First-principles data

Calculations on Ru3Pt in Pmm2, No. 25 (ε_[010] = +1.6%, uniaxial) with PBE+SOC yield a density of states within about 0.2 eV of the Fermi level of 1.104 states/eV per atom and a mean Fermi velocity of 3.752 10⁵ m/s.
With PBEsol, we obtain for TaSi3Ge4 in P-4m2, No. 115 a density of states within about 0.2 eV of the Fermi level of 0.517 states/eV per atom.
With PBEsol, we obtain for Ru2CoNiAl4 in Cmmm (-3% biaxial strain in the (001) plane) a density of states within about 0.2 eV of the Fermi level of 0.519 states/eV per atom, an energy relative to the unstrained cell of 25.06 meV/atom and a mean in-plane stress, positive in tension of -10.60 GPa.
With AM05, we obtain for ZrTi4N5 in R-3m, No. 166 a density of states within about 0.2 eV of the Fermi level of 0.407 states/eV per atom.
Calculations on half-Heusler NbCoSb in F-43m (+2.4% biaxial strain in the (001) plane) with PBEsol (remark: doubtful: the average over energy may be far from the value at the Fermi level itself, and can even change the other way) yield a density of states within about 0.2 eV of the Fermi level of 1.577 states/eV per atom.
With PBE, we obtain for NbMoAl4 in F222, No. 22 (pressure: 10 GPa) a density of states within about 0.2 eV of the Fermi level of 0.782 states/eV per atom.
Calculations on Pd3Al in Pm-3m, No. 221 with PBE yield a density of states within about 0.2 eV of the Fermi level of 0.803 states/eV per atom and a mean Fermi velocity of 3.405 10⁵ m/s.
With PBEsol, we obtain for MgZnSe2 in P4/mmm, No. 123 (sheared by +4.5% between the [110] and [001] axes) (remark: doubtful) a density of states within about 0.2 eV of the Fermi level of 0.107 states/eV per atom.
With LDA, we obtain for a two-dimensional crystal of TaTe2 (in-plane ε_xx = ε_yy = +1.5%) a density of states within about 0.2 eV of the Fermi level of 0.954 states/eV per atom, an energy relative to the unstrained cell of 4.090 meV/atom and a mean in-plane stress, positive in tension of 1.467 N/m.
With PBEsol, we obtain for PbSi4CGe4 in R3m, No. 160 a density of states within about 0.2 eV of the Fermi level of 0.238 states/eV per atom.
With PBEsol, we obtain for CoAl3 in P4/mmm, No. 123 a density of states within about 0.2 eV of the Fermi level of 0.456 states/eV per atom, a mean Fermi velocity of 5.709 10⁵ m/s, a shear modulus (Hill average) of 35.53 GPa, a Young's modulus (Hill average) of 96.45 GPa, an elastic constant C11 of 241.2 GPa and an elastic constant C12 of 61.32 GPa.
Calculations on MnFeCo4Ni2 in P3m1, No. 156 (-1% (0001) biaxial strain) with PBEsol yield a density of states within about 0.2 eV of the Fermi level of 1.153 states/eV per atom, a spin polarisation near the Fermi level of -25.97 %, a largest spin moment on one atom of 2.149 μB, an energy relative to the unstrained cell of 3.491 meV/atom and a mean in-plane stress, positive in tension of -5.467 GPa.
Calculations on Mo2PtAg in Pmm2, No. 25 (-3.6% strain along the [010] axis, no transverse cell relaxation) with LDA yield a density of states within about 0.2 eV of the Fermi level of 0.539 states/eV per atom and a uniaxial stress, positive in tension of -20.71 GPa.
With PBEsol, we obtain for Nb2Ir3Co3 in P-4m2, No. 115 a density of states within about 0.2 eV of the Fermi level of 0.651 states/eV per atom.
Calculations on PbSiC2 in Pmm2, No. 25 (pressure: 0.5 GPa) with LDA yield a density of states within about 0.2 eV of the Fermi level of 0.289 states/eV per atom and a mean Fermi velocity of 7.969 10⁵ m/s.
With r2SCAN, we obtain for Ta2PbSiGe4 in P-42m (+2% biaxial strain in the (001) plane, other dimensions held) a density of states within about 0.2 eV of the Fermi level of 0.636 states/eV per atom.
With LDA, we obtain for TiTaCSi in R3m, No. 160 (pressure: 3 GPa) a density of states within about 0.2 eV of the Fermi level of 0.581 states/eV per atom and a mean Fermi velocity of 4.392 10⁵ m/s.
Calculations on Mo2TiNbN4 in Pmmm, No. 47 (fixed Hf2TiNbN4 cell) with AM05 yield a density of states within about 0.2 eV of the Fermi level of 0.670 states/eV per atom.
With PBEsol, we obtain for Ti2Ag in I4/mmm, No. 139 (remark: doubtful: the average over energy may be far from the value at the Fermi level itself, and can even change the other way) a density of states within about 0.2 eV of the Fermi level of 0.767 states/eV per atom.
Calculations on TaHf2C3 in Immm, No. 71 with WC yield a density of states within about 0.2 eV of the Fermi level of 0.231 states/eV per atom.
Calculations on CoAu2CuSn4 in P2/m with r2SCAN yield a density of states within about 0.2 eV of the Fermi level of 0.476 states/eV per atom.
Calculations on Cd3SeTe2 in P-3m1 with WC yield a density of states within about 0.2 eV of the Fermi level of 0.340 states/eV per atom.
With vdW-DF-cx, we obtain for Mg3Sb2As2P2 in Cmm2 (-0.5% uniaxial strain along [010]) a density of states within about 0.2 eV of the Fermi level of 0.234 states/eV per atom.
Calculations on InGaPSb in P3m1, No. 156 (sheared by +1.5% between the [1-100] and [11-20] axes) with PBEsol yield a density of states within about 0.2 eV of the Fermi level of 0.176 states/eV per atom, a mean Fermi velocity of 3.518 10⁵ m/s, an energy relative to the unstrained cell of 0.311 meV/atom and a shear stress of 0.265 GPa.